DFT results

MgCdZn2O4 in Pmm2, neutral Zn vacancy, 32-atom cell, from the pure elements; LDA (remark: doubtful: it includes the strain energy of another functional's geometry); defect formation energy 6.10 eV
Ag<sub>4</sub>Cu in R-3m; PBEsol; energy of formation 0.06 eV/atom
Mg<sub>5</sub>SSe<sub>4</sub> in I-4; PET-MAD-S 1.6 (machine-learned potential); bulk modulus 49 GPa
MnFe2Al3 in P4/mmm, (101) surface, 8.1 Å film; PBEsol (remark: doubtful); spin polarisation near the Fermi level -46.13 %
V<sub>4</sub>CP<sub>2</sub>N in P-3m1, neutral N-on-P antisite defect, supercell size: 32 atoms, reference: pure elements; r2SCAN; defect formation energy 0.80 eV
Ba<sub>2</sub>CN<sub>2</sub>Br<sub>2</sub> in C2/m; LDA (remark: doubtful: it includes the strain energy of another functional's geometry); energy of formation -1.68 eV/atom
TaCoAl<sub>2</sub> in P4/mmm, (110)-oriented surface, slab thickness = 12.0 Å; HSE06 (remark: doubtful); work function 4.42 eV
Hf2ZrRhAu2Al3 in Amm2, (010) surface, 11.6 Å film; optB88-vdW; density of states within about 0.2 eV of the Fermi level 0.567 states/eV per atom
In<sub>5</sub>NP<sub>4</sub> in Cm, neutral native In interstitial, supercell of 30 atoms; optPBE-vdW; computed widest gap near the Fermi level 0.539 eV; computed gap between filled and empty levels 0.000 eV
PtAgBi6 in R-3, neutral Ag vacancy, 32-atom cell, from the pure elements; HSE06 (remark: doubtful: it includes the strain energy of another functional's geometry); defect formation energy 0.62 eV
clinopyroxene CaFeGe<sub>2</sub>O<sub>6</sub>; PBEsol; volume 11.8 Å³/atom
Sr<sub>8</sub>Bi<sub>3</sub>SbO<sub>2</sub> in Amm2; HSE06 (remark: doubtful: a reported test of magnetic order or of stability may not show what is said of it); computed band gap 1.52 eV
Pt<sub>5</sub>S<sub>2</sub>Se<sub>6</sub>Te<sub>2</sub> in Cm, neutral Pt vacancy (next to 2 S, 3 Se and 1 Te), supercell of 30 atoms; LDA; density of states within about 0.4 eV of the Fermi level 0.349 states/eV per atom
α-tungsten diphosphide, N incorporated on the P sublattice (6-fold site), site fraction 1/24; r2SCAN; lattice constant a 8.431 Å; lattice constant b 3.183 Å; lattice constant c 7.440 Å; mean distance from the doped site to its 6 nearest neighbours 2.410 Å; change in volume per atom -1.644 %
Ag<sub>8</sub>Cu in P-1; PBEsol (remark: without LO-TO splitting); top optical phonon 179 cm-1
Ta2Co in I4/mcm, Hf substituting for Ta, 1 in 16; TM (remark: doubtful: it includes the strain energy of another functional's geometry); substitution energy 0.11 eV